tetragonal FeInTeO₆ (space group P4₂nm, no. 102) by r²SCAN+U => Fe 3d orbital occupancy per atom 5.6, Fe 3d-band center vs. VBM (occupied states) -5.88 eV, In 5s orbital occupancy per atom 0.5, In 5s-band center vs. VBM (occupied states) -5.47 eV, In 5p orbital occupancy per atom 0.7, In 5p-band center vs. VBM (occupied states) -3.85 eV
monoclinic Zr₃FeIr₂Ga₂Al (space group Cm, no. 8) by r2SCAN meta-GGA => Zr 4d orbital occupancy per atom 3.0, DOS-weighted average of E − E_F over occupied Zr 4d states -2.66 eV, Fe 3d orbital occupancy per atom 6.8, DOS-weighted average of E − E_F over occupied Fe 3d states -2.23 eV, Ir 5d orbital occupancy per atom 7.9, DOS-weighted average of E − E_F over occupied Ir 5d states -3.19 eV
monoclinic Rb₅SbO₅ (space group C2/c, no. 15) by r2SCAN meta-GGA => Rb 4p orbital occupancy per atom 5.9, Rb 4p-band center vs. VBM (occupied states) -10.40 eV, Sb 5s orbital occupancy per atom 0.7, Sb 5s-band center vs. VBM (occupied states) -6.64 eV, Sb 5p orbital occupancy per atom 1.2, Sb 5p-band center vs. VBM (occupied states) -3.26 eV
tetragonal La₂IrAuC (space group P4/mmm, no. 123) by r2SCAN meta-GGA => Au 5d orbital occupancy per atom 9.6, DOS-weighted average of E − E_F over occupied Au 5d states -4.77 eV, C 2p orbital occupancy per atom 3.2, DOS-weighted average of E − E_F over occupied C 2p states -3.71 eV
orthorhombic V₃NiRh₄ (space group Pmma, no. 51) by r2SCAN meta-GGA => V 3d orbital occupancy per atom 3.8, DOS-weighted average of E − E_F over occupied V 3d states -2.10 eV, Ni 3d orbital occupancy per atom 8.8, DOS-weighted average of E − E_F over occupied Ni 3d states -1.93 eV, Rh 4d orbital occupancy per atom 8.3, DOS-weighted average of E − E_F over occupied Rh 4d states -3.21 eV
orthorhombic Zr₆MoZn₅ (space group Cmmm, no. 65) by r2SCAN meta-GGA => Zr 4d orbital occupancy per atom 3.4, DOS-weighted average of E − E_F over occupied Zr 4d states -1.62 eV, Mo 4d orbital occupancy per atom 5.5, DOS-weighted average of E − E_F over occupied Mo 4d states -1.48 eV, Zn 3d orbital occupancy per atom 9.9, DOS-weighted average of E − E_F over occupied Zn 3d states -7.13 eV
orthorhombic Bi₃Te (space group Pmmn, no. 59) by r²SCAN+rVV10 => Te 5p orbital occupancy per atom 4.2, DOS-weighted average of E − E_F over occupied Te 5p states -3.30 eV
hexagonal CaCu₄Al₆ (space group P-6m2, no. 187) by r2SCAN meta-GGA => Cu 3d orbital occupancy per atom 9.7, DOS-weighted average of E − E_F over occupied Cu 3d states -4.06 eV, Al 3p orbital occupancy per atom 2.5, DOS-weighted average of E − E_F over occupied Al 3p states -3.85 eV
monoclinic La₂Ru₂Ge₂B (space group C2/m, no. 12) by r2SCAN meta-GGA => La 5d orbital occupancy per atom 2.0, DOS-weighted average of E − E_F over occupied La 5d states -2.47 eV, La 4f orbital occupancy per atom 0.2, DOS-weighted average of E − E_F over occupied La 4f states -1.94 eV, Ru 4d orbital occupancy per atom 7.3, DOS-weighted average of E − E_F over occupied Ru 4d states -2.65 eV
triclinic LiUVO₆ (space group P-1, no. 2) by r2SCAN meta-GGA => U 6d orbital occupancy per atom 1.6, U 6d-band center vs. VBM (occupied states) -3.18 eV, U 5f orbital occupancy per atom 2.6, U 5f-band center vs. VBM (occupied states) -1.80 eV, V 3d orbital occupancy per atom 2.9, V 3d-band center vs. VBM (occupied states) -3.22 eV
monoclinic C₆H₈AgBrN₂ (space group P2₁/c, no. 14) by r²SCAN+rVV10 => H 1s orbital occupancy per atom 0.6, H 1s-band center vs. VBM (occupied states) -6.44 eV, Br 4p orbital occupancy per atom 5.6, Br 4p-band center vs. VBM (occupied states) -1.68 eV
orthorhombic ZrTaGa₂ (space group Pnma, no. 62) by r2SCAN meta-GGA => Zr 4d orbital occupancy per atom 3.1, DOS-weighted average of E − E_F over occupied Zr 4d states -1.85 eV, Ta 5d orbital occupancy per atom 4.0, DOS-weighted average of E − E_F over occupied Ta 5d states -1.66 eV, Ga 4s orbital occupancy per atom 1.0, DOS-weighted average of E − E_F over occupied Ga 4s states -6.92 eV
tetragonal Rb₂KMg₂F₇ (space group I4/mmm, no. 139) by r2SCAN meta-GGA => Rb 4p orbital occupancy per atom 6.0, Rb 4p-band center vs. VBM (occupied states) -6.91 eV, K 3p orbital occupancy per atom 6.0, K 3p-band center vs. VBM (occupied states) -9.24 eV, F 2p orbital occupancy per atom 5.8, F 2p-band center vs. VBM (occupied states) -1.00 eV
monoclinic Na₃Mg₂SbSe₆ (space group C2/m, no. 12) by r2SCAN meta-GGA => Sb 5s orbital occupancy per atom 1.5, Sb 5s-band center vs. VBM (occupied states) -9.67 eV, Sb 5p orbital occupancy per atom 2.5, Se 4p orbital occupancy per atom 5.0, Se 4p-band center vs. VBM (occupied states) -1.64 eV
rhombohedral BaCu₂Ga (space group R-3m, no. 166) by r2SCAN meta-GGA => Ba 5p orbital occupancy per atom 6.0, DOS-weighted average of E − E_F over occupied Ba 5p states -14.11 eV, Cu 3d orbital occupancy per atom 9.8, DOS-weighted average of E − E_F over occupied Cu 3d states -3.13 eV, Ga 4s orbital occupancy per atom 1.4, DOS-weighted average of E − E_F over occupied Ga 4s states -6.64 eV
monoclinic Y₂Cr₄Co₃C₃ (space group C2/c, no. 15) by r2SCAN meta-GGA => C 2p orbital occupancy per atom 3.2, DOS-weighted average of E − E_F over occupied C 2p states -4.08 eV
monoclinic NaNi₂O₄ (space group Pc, no. 7) by r²SCAN+U => Ni 3d orbital occupancy per atom 8.0, Ni 3d-band center vs. VBM (occupied states) -4.04 eV, O 2p orbital occupancy per atom 4.9, O 2p-band center vs. VBM (occupied states) -3.65 eV
monoclinic CsAlVO(PO₄)₂·H₂O (space group P2₁/c, no. 14) by r²SCAN+U => Cs 5p orbital occupancy per atom 6.0, Cs 5p-band center vs. VBM (occupied states) -7.15 eV, Al 3p orbital occupancy per atom 0.7, Al 3p-band center vs. VBM (occupied states) -6.60 eV, V 3d orbital occupancy per atom 3.0, V 3d-band center vs. VBM (occupied states) -3.15 eV
Cu2ZnAl (space group P4/mmm) by r2SCAN meta-GGA => Cu 3d orbital occupancy per atom 9.8, DOS-weighted average of E − E_F over occupied Cu 3d states -3.99 eV, Zn 3d orbital occupancy per atom 10, DOS-weighted average of E − E_F over occupied Zn 3d states -7.97 eV, Al 3p orbital occupancy per atom 2.8, DOS-weighted average of E − E_F over occupied Al 3p states -4.57 eV
ZrVNi (space group Amm2) by r2SCAN meta-GGA => Zr 4d orbital occupancy per atom 3.2, DOS-weighted average of E − E_F over occupied Zr 4d states -1.90 eV, V 3d orbital occupancy per atom 4.0, DOS-weighted average of E − E_F over occupied V 3d states -1.48 eV, Ni 3d orbital occupancy per atom 8.8, DOS-weighted average of E − E_F over occupied Ni 3d states -2.33 eV
monoclinic RhIr₂Sn₄ (space group C2/m, no. 12) by r2SCAN meta-GGA => Rh 4d orbital occupancy per atom 8.5, DOS-weighted average of E − E_F over occupied Rh 4d states -2.70 eV, Ir 5d orbital occupancy per atom 8.2, DOS-weighted average of E − E_F over occupied Ir 5d states -2.56 eV, Sn 5s orbital occupancy per atom 1.5, DOS-weighted average of E − E_F over occupied Sn 5s states -7.42 eV
rhombohedral Ti₆SnN (space group R-3m, no. 166) by r2SCAN meta-GGA => N 2p orbital occupancy per atom 4.2, DOS-weighted average of E − E_F over occupied N 2p states -5.66 eV
monoclinic Rb₂PaF₇ (space group C2/c, no. 15) by r2SCAN meta-GGA => Rb 4p orbital occupancy per atom 6.0, Rb 4p-band center vs. VBM (occupied states) -6.52 eV, Pa 6d orbital occupancy per atom 1.3, Pa 6d-band center vs. VBM (occupied states) -2.64 eV, Pa 5f orbital occupancy per atom 1.3, Pa 5f-band center vs. VBM (occupied states) -1.57 eV
C7H9LiO9S (space group P-1) by r²SCAN+rVV10 => H 1s orbital occupancy per atom 0.4, H 1s-band center vs. VBM (occupied states) -7.29 eV, C 2p orbital occupancy per atom 2.6, C 2p-band center vs. VBM (occupied states) -5.32 eV, O 2p orbital occupancy per atom 4.8, O 2p-band center vs. VBM (occupied states) -4.45 eV
trigonal Sr₃GaTi₂O₉ (space group P-3m1, no. 164) by r2SCAN meta-GGA => O 2p orbital occupancy per atom 5.0, DOS-weighted average of E − E_F over occupied O 2p states -2.01 eV
tetragonal HgGaAlTe₄ (space group I-4, no. 82) by r²SCAN+rVV10 => Te 5s orbital occupancy per atom 1.7, Te 5s-band center vs. VBM (occupied states) -10.84 eV, Te 5p orbital occupancy per atom 4.4, Te 5p-band center vs. VBM (occupied states) -2.23 eV
orthorhombic AgBiSBr₂ (space group Cmcm, no. 63) by r²SCAN+rVV10 => Ag 4d orbital occupancy per atom 9.9, Ag 4d-band center vs. VBM (occupied states) -3.10 eV, Bi 6s orbital occupancy per atom 2.0, Bi 6s-band center vs. VBM (occupied states) -10.94 eV, Bi 6p orbital occupancy per atom 2.1, S 3p orbital occupancy per atom 4.7
tetragonal Sc₂Zn₂Sn (space group P4/mbm, no. 127) by r2SCAN meta-GGA => Sc 3d orbital occupancy per atom 2.0, DOS-weighted average of E − E_F over occupied Sc 3d states -1.50 eV, Zn 3d orbital occupancy per atom 9.9, DOS-weighted average of E − E_F over occupied Zn 3d states -7.60 eV, Sn 5s orbital occupancy per atom 1.5, DOS-weighted average of E − E_F over occupied Sn 5s states -8.06 eV
tetragonal La₂MgNi₃Sn₄ (space group P-4m2, no. 115) by r2SCAN meta-GGA => Sn 5s orbital occupancy per atom 1.4, DOS-weighted average of E − E_F over occupied Sn 5s states -7.64 eV, Sn 5p orbital occupancy per atom 3.0, DOS-weighted average of E − E_F over occupied Sn 5p states -2.67 eV
tetragonal SrPdSnSi₂ (space group I4mm, no. 107) by r2SCAN meta-GGA => Si 3p orbital occupancy per atom 2.9, DOS-weighted average of E − E_F over occupied Si 3p states -3.34 eV
orthorhombic ScRhIn (space group Cmcm, no. 63) by r2SCAN meta-GGA => Sc 3d orbital occupancy per atom 1.8, DOS-weighted average of E − E_F over occupied Sc 3d states -2.11 eV, Rh 4d orbital occupancy per atom 8.4, DOS-weighted average of E − E_F over occupied Rh 4d states -2.59 eV, In 5s orbital occupancy per atom 1.2, DOS-weighted average of E − E_F over occupied In 5s states -6.02 eV
orthorhombic Ba₂Ga₃Sn (space group Fmmm, no. 69) by r2SCAN meta-GGA => Sn 5s orbital occupancy per atom 1.4, DOS-weighted average of E − E_F over occupied Sn 5s states -7.42 eV, Sn 5p orbital occupancy per atom 3.3, DOS-weighted average of E − E_F over occupied Sn 5p states -2.10 eV